First-principles data

Task: estimate the PET-MAD-S 1.6 (machine-learned potential) result for NaLaTiO₄ (P4/nmm, no. 129).
Answer: volume 13.3 Å3/atom

Task: estimate the DFT-r2SCAN result for InAl3As4 (Amm2).
Answer: volume 24.2 Å3/atom